Calculations on wurtzite-structure Ga₀.₇₅Sc₀.₂₅N with 4.17% of its cation sites occupied by Y (fully relaxed, single Ga₃₄Sc₁₂Y₂N₄₈ SQS) with r²SCAN+rVV10 yield a mean Born effective charge of nitrogen at right angles to the c axis of -2.81 e and an average Born effective charge of N along the c axis of -2.94 e.
With CCSD(T)//PBE0-D3(BJ), we obtain for the gas-phase reaction AlH2(CH3) → Al(CH3) + H2 (remark: the same calculation in ωB97M-V missed its lab check on main-group barriers) an activation enthalpy of an individual reaction step at 298 K of 279.4 kJ mol⁻¹.
Calculations on the reaction MoO2Cl2 → MoO2Cl* + Cl* at a full inhibitor layer of pyridine (bound by pyridine → C5H4N* + ½ H2; 4.7 per nm²) on bare W(110) (1.48 nm² cell, gas at 10 Pa) with transition-state theory on r²SCAN+rVV10 (remark: not checked against measurements; from a constrained structure, not a true saddle; other bonds change too; the adsorbed precursor is ionized, so this holds only at about one per cell; the inhibitors move aside, over an unknown barrier; the top may be a constrained point on the way into the layer; with estimated vibrations) yield a log10 of the site-normalised net rate (s⁻¹) at 250 °C, parallel reactions not considered of -2.3, a log10 of the site-normalised net rate (s⁻¹) at 400 °C, parallel reactions not considered of -1.9 and a log10 of the site-normalised net rate (s⁻¹) at 550 °C, parallel reactions not considered of -1.7.
Calculations on gaseous ZnEt2(NH3) (name: amminediethylzinc) with ωB97M-V//ωB97X-D3(BJ) (remark: not checked against measurements) yield a vertical ionisation energy (VIE) of 8.02 eV and an adiabatic IE of 7.22 eV.
Calculations on an H atom (neighbours Zn at 1.81 Å (which has 4 O), Zn at 1.88 Å (4 O); nearest O at 2.45 and 2.47 Å) with the most spin in its sphere at interstitial H (charge 0; as H on metal; nearest metals Zn at 1.8 Å, Zn at 1.9 Å, In at 2.5 Å, Ga at 2.8 Å and Zn at 3.4 Å) in a-InGaZnO₄ (cooling rate 3 K/ps) with HSE06 on r²SCAN geometries (remark: a learned potential made the glass; the structure isn't a minimum in HSE06; this form is never the stable one in HSE06) yield an A_iso(¹H) of 938 MHz, a smallest-magnitude eigenvalue of the ¹H hyperfine matrix of 936 MHz, a ¹H hyperfine coupling tensor principal component (intermediate in magnitude) of 938 MHz and a largest-magnitude principal value of the ¹H hyperfine tensor of 940 MHz.
Calculations on the reaction SiH2Cl* → SiH2* + Cl* (decomposition of an adsorbed fragment; the group's Cl moves to a surface Si atom that is three or more bonds from its site, and its Si atom bonds to a surface Si atom that is two bonds from its site) at the two atoms of one dimer (Si-SiH2Cl and Si-Cl) on otherwise clean Si(001)-2×1 under +1.5% in-plane strain (surface cell area 2.44 nm²) with HSE06-D3(BJ)//r²SCAN+rVV10 (remark: r2SCAN+rVV10 missed its lab check on barriers; a bare dimer is flat rather than buckled in some state; on this stretched face a flat dimer may be lower; the path was followed in a higher electronic state) yield an activation energy relative to the initial point of the path of 0.87 eV, an activation energy of the reverse reaction of 1.48 eV and an energetic span of the reaction path (largest rise from any state to a later one) of 0.87 eV.
Calculations on an extra Ga atom in amorphous WN (relaxed from the largest voids, mean over sites) with RPBE on r²SCAN geometries (remark: not checked against measurements; a learned potential made the glass; the glass settled further at some sites) yield a dissolution energy relative to bulk Ga of 1.01 eV.
Calculations on fluorine incorporated in place of oxygen in an amorphous Ga-Zn-O network (Ga-to-Zn ratio of 2 to 1) (O site, d(Ga–O) = 1.84, 1.86, 1.89 Å in the defect-free cell) with HSE06 hybrid DFT (remark: a learned potential made the glass; not checked against measurements; one site in one model; includes a lasting rearrangement of the glass) yield a (+/−) defect level below the bottom of the conduction band of -0.37 eV.
With r²SCAN+rVV10, we obtain for a Br atom (bonded to 3 Cu of the surface; one of 2 alike) of reacted SnBr4 (split into Br2Sn (on Cu) and 2 × Br (on Cu)) on clean Cu(111) (surface coverage 1.14 nm⁻²) (remark: other products may be lower) a length of the shortest bond from bromine to surface copper of 2.49 Å, a longest adsorbate–surface Br–Cu bond of 2.55 Å and a height z (z = 0 at the top heavy atom of the adsorbate-free surface) of 2.1 Å.
With scalar-relativistic PBE0, we obtain for an isolated neutral Rh–Ba atom pair (lowest state found, head-on (180° c.m. scattering), c.m. energies) (remark: not checked against measurements) a turning-point distance for a collision energy of 1 eV of 1.801 Å, a turning-point distance for a collision energy of 3 eV of 1.740 Å, a turning-point distance for a collision energy of 10 eV of 1.614 Å, a turning-point distance for a collision energy of 30 eV of 1.437 Å, a turning-point distance for a collision energy of 100 eV of 1.202 Å and a turning-point distance for a collision energy of 300 eV of 0.975 Å.
With DD-PBE0 on HSE06 geometries, we obtain for a complex of Si incorporated on the Al sublattice and an Al vacancy in alpha-aluminium oxide (charge 0, spin 1, about C1 symmetry, nucleus: O with 4 Al at 1.85 to 2.08 Å, 2.3 Å from the atom with the most spin, mean of 2 alike) an isotropic hyperfine interaction with the oxygen-17 nucleus of -17.2 MHz, an anisotropic ¹⁷O hyperfine coupling constant b (A∥ = a + 2b) of -10.6 MHz, a quadrupolar coupling constant χ of oxygen-17 of 3.28 MHz and an integrated spin magnetization in the atom's Voronoi volume of 0.120 electrons.
Calculations on one absorbed water molecule (undissociated or split into a hydroxyl pair) in an amorphous oxide with cation ratio In:Ga:Zn = 4:1:1 (at a site beside a void where it rests at charge 0 as two hydroxyls, with O bonded to In at 2.17 Å, In at 2.22 Å, In at 2.26 Å, and O bonded to In at 2.24 Å, In at 2.24 Å) with HISS (remark: a learned potential made the glass; not checked against measurements, and a related check on crystals missed; one site in one model; includes a lasting rearrangement of the glass) yield an energy of the dissociated state (two OH groups) relative to the molecular state of -0.09 eV.